Simulation summary

At the LDA level, orthorhombic Mn2FeCo (space group #25) (uniaxial strain ε = +2% along [001]) (remark: doubtful) shows a calculated bandgap of 0.00 eV. At the mBJ level, rhombohedral ordered Cd0.5Zn0.5S (space group #160) ([11-20], [1-100] shear strain component = +3.38%) shows a calculated bandgap of 2.75 eV. At the B3PW91 level, trigonal B2NP (space group #156) (uniaxial strain ε = -0.5% along [1-100]) shows a calculated bandgap of 1.52 eV. According to PBE, trigonal PbZnSSe (space group #156) (at 2 GPa) (remark: doubtful) has a calculated bandgap of 0.69 eV. According to PBE+rVV10L, hexagonal Ga2NBr (space group #187) has a calculated bandgap of 0.60 eV. At the HSE06 level, MnO (space group R-3m) shows a calculated bandgap of 2.90 eV. In the lab, MnO (manganosite, Fm-3m) shows a band gap of 3.6 eV. According to PBE, tetragonal CaZnHf2O6 (space group #123) has a calculated bandgap of 0.17 eV. According to PBEsol, monoclinic NbMoO4 (space group #12) ((010)-plane biaxial strain: +2.4%, cell clamped out of plane) has a calculated bandgap of 0.00 eV. According to GFN1-xTB (tight binding), monoclinic ordered MoS0.25Se1.75 (space group #6) (uniaxial strain ε = -2.4% along [100]) (remark: doubtful: it relaxed to a cell whose proportions differ from the given one's by over 8%) has a calculated bandgap of 1.06 eV. At the LDA level, TaSnSe4 (space group P-3m1) (on the lattice of VSnSe4) shows a calculated bandgap of 0.00 eV. At the HSE06 level, monoclinic ordered YSc0.5In0.25Ga0.25N2 (space group #6) shows a calculated bandgap of 1.75 eV. At the AM05 level, a sheet of HfSn3S7Se (on the lattice of TiSn3S7Se) shows a calculated bandgap of 0.57 eV.